Computed values

- cubic BaZrO3 [Pm-3m]: r2SCAN, of the electrons alone, at long wavelengths birefringence magnitude 0.000, optical refractive index 2.117
- chalcopyrite copper gallium disulfide [No. 122]: B3LYP, of the electrons alone, at long wavelengths birefringence magnitude 0.002, optical refractive index 2.538 [experimental value: size of the birefringence 0.0057 (ne < no), refractive index 2.67 (chalcopyrite)]
- AlB$_{6}$BiO$_{18}$Sr$_{6}$ [No. 148]: r2SCAN, of the electrons alone, at long wavelengths birefringence magnitude 0.045, optical refractive index 1.783
- zincblende beryllia: r2SCAN, of the electrons alone, at long wavelengths birefringence magnitude 0.000, optical refractive index 1.720 [experimental value: BeO (P63mc): size of the birefringence 0.014 (single crystal), refractive index 1.724 (at 589 nm)]
- BiGaO$_{6}$Te [No. 149]: r2SCAN, of the electrons alone, at long wavelengths birefringence magnitude 0.014, optical refractive index 2.158
- SrZn$_{2}$O$_{3}$ (strontium zinc oxide) [No. 71]: PBE0, of the electrons alone, at long wavelengths birefringence magnitude 0.035, optical refractive index 1.962
- NaCl-type strontia: r2SCANh, of the electrons alone, at long wavelengths birefringence magnitude 0.000, optical refractive index 1.840 [experimental value: refractive index 1.88 (rock-salt, at 535 nm)]
- Sr5Cr2N7 [P-1]: r2SCAN, of the electrons alone, at long wavelengths birefringence magnitude 0.161, optical refractive index 2.387